First-principles data

We ran r2SCAN+rVV10 on a neutral S vacancy (V<sub>S</sub>) (site 2 of 3) in Li<sub>5</sub>AlS<sub>4</sub> [P2<sub>1</sub>/m, No. 11] (40-atom cell, μ<sub>i</sub> = μ<sub>i</sub>(pure element)) and found that its formation energy is 4.34 eV.
We ran MACE-MPA-0 (machine-learned potential) on a neutral Pd-on-Bi antisite defect (Pd<sub>Bi</sub>) (4-fold site) in Sr<sub>2</sub>Pd<sub>4</sub>GeBi<sub>3</sub> [P-4m2, No. 115] (30-atom cell, μ<sub>i</sub> = μ<sub>i</sub>(pure element)) and found that its formation energy is 0.48 eV.